DFT results

With HSE06+D3(BJ), we obtain for monoclinic MoWVSnS8 in Cm a DOS within ~0.4 eV of EF of 0.136 states/eV per atom, a spin polarization ratio near the Fermi energy of 37.65 % and a maximum local spin moment of 1.279 Bohr magnetons. Calculations on FeIr5 in Cmmm with DFT-r2SCAN yield a DOS within ~0.4 eV of EF of 0.900 states/eV per atom and a maximum local spin moment of 3.242 Bohr magnetons. Calculations on monoclinic ZrTaPtGe2 in Cm with DFT-PBEsol yield a DOS within ~0.4 eV of EF of 0.485 states/eV per atom, a Hill-averaged shear modulus GH of 51.37 GPa, a modulus of elasticity (Hill average) of 140.8 GPa, a highest Gamma-point phonon wavenumber of the calculated cell of 278.6 1/cm, a VRH Poisson's ratio of 0.370 and a longitudinal wave velocity of the polycrystalline aggregate of 4.550 km/s. Calculations on Ir replacing Ru in tetragonal Nb6MoRu in I4/mmm (1 in 4) with OFR2 yield a DOS within ~0.4 eV of EF of 0.720 states/eV per atom. Calculations on tetragonal Hf3Zr2VN6 in P4mm with DFT-r2SCAN (remark: not the ground state) yield a DOS within ~0.4 eV of EF of 0.287 states/eV per atom, a spin polarization ratio near the Fermi energy of 10.79 % and a maximum local spin moment of 1.976 Bohr magnetons. With r²SCAN+SOC, we obtain for N replacing C in hexagonal HfTa2AlC2 in P63/mmc (1 in 16) a DOS within ~0.4 eV of EF of 0.262 states/eV per atom. With DFT-r2SCAN, we obtain for a neutral vacant Mg site in tetragonal Ca5Mg in P4/mmm (24-atom cell) a DOS within ~0.4 eV of EF of 1.038 states/eV per atom. Calculations on a neutral Sn interstitial in SrZnGa2Sn in Imm2 (25-atom cell) with DFT-r2SCAN yield a DOS within ~0.4 eV of EF of 0.288 states/eV per atom. With HISS, we obtain for monoclinic HfTi4NbN6 in Pm a DOS within ~0.4 eV of EF of 0.303 states/eV per atom. Calculations on NbWMoS6 in P3m1 with r²SCAN+D3(BJ)-ATM yield a DOS within ~0.4 eV of EF of 0.250 states/eV per atom. Calculations on V4HfTiO10 in Amm2 with DFT-PBEsol yield a DOS within ~0.4 eV of EF of 0.621 states/eV per atom, a spin polarization ratio near the Fermi energy of 95.54 % and a maximum local spin moment of 1.498 Bohr magnetons. With SOGGA11, we obtain for W2Ru3Ir3 in Pm a DOS within ~0.4 eV of EF of 0.550 states/eV per atom. With DFT-PBEsol, we obtain for a neutral Pt vacancy (12-fold site) in Pt5AlSi in P4/mmm (28-atom cell) a DOS within ~0.4 eV of EF of 0.404 states/eV per atom. Calculations on W substituting for Cr in Y2CrMoCSi2 in Cm (1 in 4) with r²SCAN+rVV10 yield a DOS within ~0.4 eV of EF of 0.353 states/eV per atom. With DFT (LDA), we obtain for hexagonal NiCu15 in P-6m2 a DOS within ~0.4 eV of EF of 0.362 states/eV per atom. Calculations on La6GeTe5 in C2/m with vdW-DF yield a DOS within ~0.4 eV of EF of 0.613 states/eV per atom.